First-principles data

According to ωB97M-V/SMD//B3LYP-D4 with no outer waters, the conversion of [Zr(OH)2(H2O)6]²⁺ to [Zr(C2H4NO2)(OH)(H2O)4]²⁺ in water with uptake of one C2H5NO2 and loss of 3 H2O (ligand, in any protonation state: acetohydroxamate) (remark: not checked against measurements, and ωB97M-V/SMD's mean absolute error on binding constants is 9.3 log units) has a log10 of the equilibrium constant at 25 °C of 12.4 and a standard Gibbs energy of reaction at 25 °C of -70.6 kJ/mol.
According to PBE0-D3(BJ)/SMD//B3LYP-D4 with 12 explicit outer waters, the conversion of [Zr(OH)2(H2O)6]²⁺ to [Zr(C2H3O2)(OH)(H2O)5]²⁺ in water with uptake of one C2H4O2 and loss of 2 H2O (ligand, in any protonation state: acetate) (remark: not checked against measurements, and ωB97M-V/SMD's mean absolute error on binding constants is 2.5 log units) has a log10 of the equilibrium constant at 25 °C of 4.6.
At the r2SCAN-D4/SMD//B3LYP-D4 with no outer waters level, the aqueous equilibrium [Hf(C2O4)(OH)4]²⁻ + C2H2O4 ⇌ [Hf(C2O4)2(OH)2(H2O)]²⁻ + H2O (ligand, in any protonation state: oxalate) (remark: not checked against measurements, and ωB97M-V/SMD's mean absolute error on binding constants is 9.3 log units) shows a log10 of the equilibrium constant at 25 °C of 18.4.
At the PBE0-D3(BJ)/SMD//B3LYP-D4 with no outer waters level, the conversion of [Zr(OH)2(H2O)6]²⁺ to [Zr(C6H4NO2)(OH)(H2O)5]²⁺ in water with uptake of one C6H5NO2 and loss of 2 H2O (ligand, in any protonation state: picolinate) (remark: not checked against measurements, and ωB97M-V/SMD's mean absolute error on binding constants is 9.3 log units) shows a log10 of the equilibrium constant at 25 °C of 6.0.
According to ωB97M-V/C-PCM//B3LYP-D4 with no outer waters, 1:1 complex formation in water (MoO(OH)3(H2O) + H3PO4 ⇄ MoO(H2PO4)(OH)2(H2O)2) (ligand, in any protonation state: phosphate) (remark: not checked against measurements, and ωB97M-V/SMD's mean absolute error on binding constants is 9.3 log units) has a log10 of the equilibrium constant at 25 °C of 5.5.
According to ωB97M-V/SMD//B3LYP-D4 with 12 explicit outer waters plus a DLPNO-CCSD(T) correction found without them, the ligand exchange [VO2(C2H4O2)(H2O)3]⁺ + C2H4O2 → [VO2(C2H4O2)2(H2O)2]⁺ + H2O in water (ligand, in any protonation state: acetate) (remark: not checked against measurements, and ωB97M-V/SMD's mean absolute error on binding constants is 2.5 log units) has a log10 of the equilibrium constant at 25 °C of -3.2.
According to ωB97M-V/SMD//B3LYP-D4 with 12 explicit outer waters, [NbO(C2O4)(OH)(H2O)2](aq) + C2H2O4(aq) = [NbO(C2HO4)(C2O4)(H2O)2](aq) + H2O (ligand, in any protonation state: oxalate) (remark: not checked against measurements, and ωB97M-V/SMD's mean absolute error on binding constants is 2.5 log units) has a log10 of the equilibrium constant at 25 °C of 0.1 and a standard Gibbs energy of reaction at 25 °C of -0.6 kJ/mol.
At the ωB97M-V/SMD//B3LYP-D4 with no outer waters level, [TeO(OH)2(H2O)](aq) + H3PO4(aq) = [Te(H2PO4)(OH)3](aq) + H2O (ligand, in any protonation state: phosphate) (remark: not checked against measurements, and ωB97M-V/SMD's mean absolute error on binding constants is 9.3 log units) shows a log10 of the equilibrium constant at 25 °C of 4.1 and a standard Gibbs energy of reaction at 25 °C of -23.4 kJ/mol.
At the r2SCAN-D4/SMD//B3LYP-D4 with 12 explicit outer waters level, [MoO3(C3H2O4)(H2O)]²⁻(aq) + C3H4O4(aq) ⇌ [MoO2(C3H2O4)(C3H3O4)(OH)]²⁻(aq) + H2O (ligand, in any protonation state: malonate) (remark: not checked against measurements, and ωB97M-V/SMD's mean absolute error on binding constants is 2.5 log units) shows a log10 of the equilibrium constant at 25 °C of -3.6.
At the PBE0-D3(BJ)/SMD//B3LYP-D4 with 12 explicit outer waters level, the reaction [Ru(OH)4(H2O)2] + C6H8O7 ⇌ [Ru(C6H5O7)(OH)(H2O)2] + 3 H2O in aqueous solution (ligand, in any protonation state: citrate) (remark: not checked against measurements, and ωB97M-V/SMD's mean absolute error on binding constants is 2.5 log units) shows a log10 of the equilibrium constant at 25 °C of 9.9.
At the r2SCAN-D4/SMD//B3LYP-D4 with 12 explicit outer waters level, the aqueous equilibrium [Hf(OH)6]²⁻ + C7H6O3 ⇌ [Hf(C7H4O3)(OH)4]²⁻ + 2 H2O (ligand, in any protonation state: salicylate) (remark: not checked against measurements, and ωB97M-V/SMD's mean absolute error on binding constants is 2.5 log units; a structure keeps a stray imaginary mode) shows a log10 of the equilibrium constant at 25 °C of 12.6.
At the r2SCAN-D4/SMD//B3LYP-D4 with no outer waters level, 1:1 complex formation in water (B(H2PO4)(OH)2 + H3PO4 ⇄ B(H2PO4)2(OH)(H2O)) (ligand, in any protonation state: phosphate) (remark: not checked against measurements, and ωB97M-V/SMD's mean absolute error on binding constants is 9.3 log units) shows a log10 of the equilibrium constant at 25 °C of -0.9.